First-principles data

TiAg₂BeO₄ [I4̄2m] by PBEsol+U => CBM effective mass 0.44 m_e